Computed values

| compound | space group | functional | remark | result | measured |
|---|---|---|---|---|---|
| TbCo12B6 | R-3m | DFT (r2SCAN) | - | M_tot (excl. 4f) 9.57 μB per formula unit; non-4f contribution to the magnetisation 0.60 T; percentage spin polarisation at E_F without 4f moments -30 | - |
| MnAu2Zn | P4/mmm | DFT (r2SCAN) | - | atomic volume 16.0 A^3/atom | - |
| Ba2SrCa3Te6 | C2/m | r2SCAN+rVV10 | - | hole mass along an axis tilted 26° from [10−1] 0.51 mₑ; hole effective mass along the b axis 0.68 mₑ; hole mass along an axis tilted 16° from [101] 0.69 mₑ | - |
| CaTi(SO4)3 | R3c | DFT (r2SCAN) | - | m_e* (DOS) 12 mₑ; effective conduction band density of states (300 K) 1.1e+21 per cm³; gap to the next-higher conduction band 0.00 eV; hole effective mass 11 mₑ; effective hole mass for density of states calculations 13 mₑ; effective valence band density of states (300 K) 1.1e+21 per cm³ | - |
| K3NaSn3Se8 | P4/nbm | hybrid DFT (HSE06) | - | calculated band gap 2.40 eV | K3NaSn3Se8 (tetragonal): band gap = 2.2 eV |
| Au2SnTe3 | P-3m1 | r2SCAN+rVV10 | - | zz component of the Sn electric-field-gradient tensor in its principal axis system -2.02 ×10²¹ V/m²; Sn quadrupolar asymmetry parameter η_Q 0.00; zz component of the Te electric-field-gradient tensor in its principal axis system -11.9 ×10²¹ V/m²; Te quadrupolar asymmetry parameter η_Q 0.02 | - |
| Tl2IF | Pnma | r2SCAN+rVV10 | - | calculated band gap 2.74 eV | - |
| Rb2KPu3O12 | R-3m | DFT (r2SCAN) | - | m_e* (∥ ab) 1.6 mₑ | - |
| Pd(AsF6)2 | P-1 | r2SCAN+rVV10 | - | mean Pd Bader volume 15.6 Å³; mean As Bader volume 5.2 Å³; mean F Bader volume 13.7 Å³ | - |
| Fe5(PO4)4 | P-1 | r2SCAN+U | - | stiffness coefficient c45 8.8 GPa; stiffness coefficient c46 0.2 GPa; stiffness coefficient c56 4.8 GPa | - |
| NaH2ICl8 | C2/m | r2SCAN+rVV10 | - | electron m* (∥ b) 1.0 mₑ; electron effective mass along a direction 20° from the reciprocal axis c* 3.5 mₑ; electron effective mass m_e* at 20° from a 5.5 mₑ | - |
| LaAu2Ge | P63/mmc | DFT (r2SCAN) | - | La 5d partial density of states at the Fermi level per eV per La atom 0.84; La 4f partial density of states at the Fermi level per eV per La atom 0.071; Au 5d partial density of states at the Fermi level per eV per Au atom 0.11; Ge 4s partial density of states at the Fermi level per eV per Ge atom 0.047; Ge 4p partial density of states at the Fermi level per eV per Ge atom 0.62 | - |
| Ca6Au5Bi | Cmmm | DFT (r2SCAN) | - | zz component of the Bi electric-field-gradient tensor in its principal axis system -8.05 ×10²¹ V/m²; Bi quadrupolar asymmetry parameter η_Q 0.50; magnitude of the Bi quadrupole coupling constant 82.2 MHz; highest nuclear quadrupole resonance frequency of bismuth 13.4 MHz | - |
| ScWN3 | P21/m | DFT (r2SCAN) | - | hydrostatic pressure coefficient of the energy gap -7.6 meV/GPa; calculated change in band gap per unit volumetric strain 1.06 eV; calculated dE_g^dir/d ln V -1.90 eV; incompressibility K 140 GPa | - |
| Pd3In2Sb | Cmcm | DFT (r2SCAN) | - | zz component of the In electric-field-gradient tensor in its principal axis system -6.78 ×10²¹ V/m²; In quadrupolar asymmetry parameter η_Q 0.95; magnitude of the In quadrupole coupling constant 127 MHz; highest nuclear quadrupole resonance frequency of indium 19.5 MHz; zz component of the Sb electric-field-gradient tensor in its principal axis system -4.21 ×10²¹ V/m²; Sb quadrupolar asymmetry parameter η_Q 0.51 | - |
| C2H12ClNNa2O8P2 | P21/m | r2SCAN+rVV10 | - | nitrogen 2p occupation number per atom 3.9; centre of gravity of the occupied N 2p states with respect to the top of the valence band -6.91 eV; hydrogen 1s occupation number per atom 0.5; centre of gravity of the occupied H 1s states with respect to the top of the valence band -5.98 eV; chlorine 3p occupation number per atom 5.7; centre of gravity of the occupied Cl 3p states with respect to the top of the valence band -0.24 eV | - |
| MgCo2RuC | P4/mmm | DFT (r2SCAN) | metallic, and in good metals electrons carry most of the heat | ratio of bulk modulus to shear modulus 2.31; longitudinal acoustic velocity 6.27 km/s; shear-wave speed c_s 3.28 km/s; mean acoustic wave velocity 3.67 km/s; Θ_D 482 K; minimum lattice thermal conductivity 1.4 W/m-K | - |
| KIr(PO4)2 | C2/m | DFT (r2SCAN) | - | calculated band gap 0.42 eV | - |
| NaBa3PdO6 | R-3c | DFT (r2SCAN) | - | minimum Pd–O interatomic distance 2.02 Å; minimum Na–O interatomic distance 2.42 Å; minimum Ba–O interatomic distance 2.69 Å | - |
| Rh2AuSn | Fm-3m | DFT (r2SCAN) | - | free-carrier plasma frequency 4.83 eV; Fermi-surface rms average of v_F 6.95 ×10⁵ m/s; bulk resistivity × electron mean free path 17.4 ×10⁻¹⁶ Ω m² | - |
| MgCo2B6 | Immm | DFT (r2SCAN) | - | atomic volume 8.3 A^3/atom | - |
| kagome metal potassium vanadium antimonide | - | r2SCAN+rVV10 | - | Re(ε) at 633 nm 7.8; imaginary dielectric function ε_2(633 nm) 13 | - |
| BaAu4Al8Si | P4mm | DFT (r2SCAN) | - | barium 5p occupation number per atom 5.9; normalized first moment of the occupied Ba 5p projected density of states about E_F -13.40 eV; gold 5d occupation number per atom 9.5; normalized first moment of the occupied Au 5d projected density of states about E_F -6.05 eV; aluminum 3p occupation number per atom 2.2; normalized first moment of the occupied Al 3p projected density of states about E_F -3.79 eV | - |
| Cs2KSnF8 | P2/m | DFT (r2SCAN) | - | absolute difference between majority- and minority-spin VBM energies 0.07 eV; absolute difference between majority- and minority-spin CBM energies 3.90 eV | - |